intergranular diffusion of phosphorus along the Σ3(111)[1-10] symmetrical tilt boundary of bcc molybdenum | RPBE (remark: the same calculation in r2SCAN missed its lab check) | phosphorus interstitial or interstitialcy migration barrier in the [1-10] direction: 2.11 eV | phosphorus interstitial or interstitialcy migration barrier in the [11-2] direction: 2.11 eV